Computed values

InAlSb2 [R3m] was studied in PET-OMAD-S+D3(BJ) (machine-learned potential), where its V/N equals 31 Å3/atom. Within LDA, a neutral Li interstitial in CuAlNBr [I212121] (under +1.6% of biaxial strain in the (001) plane (on the ordered crystal's own axes), 32-atom cell, from the pure elements) (remark: doubtful: it includes the strain energy of another functional's geometry) is found to have an E_f of -0.5 eV.